Computed values

formula & space group & theory & ⟨V$_{Bader}$⟩(Sc) [Å3] & ⟨V$_{Bader}$⟩(V) [Å3] & ⟨V$_{Bader}$⟩(Ru) [Å3] \\
\hline
ScV$_2$Ru$_3$ intermetallic & No. 123 & r2SCAN & 9.7 & 9.4 & 19.1 \\